Simulation summary

## polarite (PdBi), r2SCAN-relaxed structure, b < a < c
r2SCAN with spin–orbit coupling results
mean Fermi velocity: 5.97 ×10⁵ m/s

## Mo2SbS2 (P21/m, No. 11), r2SCAN-relaxed structure, b < a < c
LAK results
mean Fermi velocity: 4.13 ×10⁵ m/s

## BaCu2Sb2 (P4/nmm, No. 129), r2SCAN-relaxed structure
r2SCAN meta-GGA results
mean Fermi velocity: 8.28 ×10⁵ m/s

## ThCr2Si2-type BaRh2As2, r2SCAN-relaxed structure
GGA-PBEsol results
mean Fermi velocity: 4.84 ×10⁵ m/s

## RhBi2 (P21/c), r2SCAN structure, axes b < a < c
GGA-PBEsol results
mean Fermi velocity: 5.24 ×10⁵ m/s

## CsCl-type TiRe, r2SCAN-relaxed structure
GGA-PBEsol results
mean Fermi velocity: 7.71 ×10⁵ m/s

## CaIr2B2 (Fddd, No. 70), r²SCAN geometry, a < b < c setting
LAK results
mean Fermi velocity: 5.39 ×10⁵ m/s

## PtGa (P213, No. 198), r2SCAN-relaxed structure
GGA-PBEsol results
mean Fermi velocity: 5.48 ×10⁵ m/s

## Zr5AlSn3 (P63/mcm, No. 193), r2SCAN-relaxed structure
HSE06 hybrid DFT results
mean Fermi velocity: 4.02 ×10⁵ m/s

## CsHg2 (Imma, No. 74), r²SCAN geometry, a < b < c setting
GGA-PBEsol results
mean Fermi velocity: 4.68 ×10⁵ m/s

## SrAg4Sb2 (R-3m, No. 166), r2SCAN-relaxed structure
HSE06 hybrid DFT results
mean Fermi velocity: 6.41 ×10⁵ m/s

## alpha-CaGe2, r2SCAN-relaxed structure
GGA-PBEsol results
mean Fermi velocity: 5.38 ×10⁵ m/s

## CsCl-type YCu, r2SCAN-relaxed structure
r2SCAN with spin–orbit coupling results
mean Fermi velocity: 6.58 ×10⁵ m/s

## In3S4 (Fd-3m), r2SCAN structure
r2SCAN with spin–orbit coupling results
mean Fermi velocity: 6.10 ×10⁵ m/s

## Li2Tl (Cmcm), r2SCAN structure, axes a < c < b
LAK results
mean Fermi velocity: 9.91 ×10⁵ m/s

## ZrCu2Zn (Fm-3m, No. 225), r2SCAN-relaxed structure
LAK results
mean Fermi velocity: 6.18 ×10⁵ m/s

## TlCu4S3 (P4/mmm, No. 123), r2SCAN-relaxed structure
GGA-PBEsol results
mean Fermi velocity: 2.90 ×10⁵ m/s

## Rh2Al9 (P21/c, No. 14), r²SCAN geometry, a < b < c setting
r2SCAN with spin–orbit coupling results
mean Fermi velocity: 6.28 ×10⁵ m/s

## LuAuSi (P-6m2, No. 187), r2SCAN-relaxed structure
r2SCAN with spin–orbit coupling results
mean Fermi velocity: 5.89 ×10⁵ m/s

## orthorhombic Y3Ge5, at the r2SCAN equilibrium geometry, lattice constants ordered a < c < b
r2SCAN with spin–orbit coupling results
mean Fermi velocity: 4.47 ×10⁵ m/s

## Zr5Te4 (I4/m, No. 87), r2SCAN-relaxed structure
r2SCAN with spin–orbit coupling results
mean Fermi velocity: 3.08 ×10⁵ m/s

## Ni2VGa (Fm-3m), r2SCAN structure
GGA-PBEsol results
remark: the lattice has imaginary phonons at 295 K in one or more functionals
mean Fermi velocity: 2.57 ×10⁵ m/s

## LaPtAl (Pnma, No. 62), r2SCAN-relaxed structure, b < a < c
LAK results
mean Fermi velocity: 4.38 ×10⁵ m/s

## A15 Mo3Al, r2SCAN-relaxed structure
r2SCAN meta-GGA results
mean Fermi velocity: 5.21 ×10⁵ m/s

## LaCoSi3 (I4mm, No. 107), r2SCAN-relaxed structure
LAK results
mean Fermi velocity: 5.55 ×10⁵ m/s

## Fe3Al2Si4 (Cmcm), r2SCAN structure, axes a < c < b
GGA-PBEsol results
mean Fermi velocity: 5.22 ×10⁵ m/s

## NiGe2 (Cmce, No. 64), r2SCAN-optimized geometry, lattice parameters a > b > c
r2SCAN with spin–orbit coupling results
mean Fermi velocity: 7.09 ×10⁵ m/s

## ScNiC2 (P4/nmm, No. 129), r2SCAN-relaxed structure
LAK results
mean Fermi velocity: 4.17 ×10⁵ m/s

## Hf3Al3C5 (P63/mmc), r2SCAN structure
r2SCAN meta-GGA results
mean Fermi velocity: 8.89 ×10⁵ m/s

## Pd5ZnP (P4/mmm, No. 123), r2SCAN-relaxed structure
r2SCAN meta-GGA results
mean Fermi velocity: 6.71 ×10⁵ m/s

## CaIrIn4 (Pmma, No. 51), r2SCAN-optimized geometry with lattice parameters b < c < a
HSE06 hybrid DFT results
mean Fermi velocity: 8.71 ×10⁵ m/s

## kotulskite (PdTe), r2SCAN-relaxed structure
LAK results
mean Fermi velocity: 7.26 ×10⁵ m/s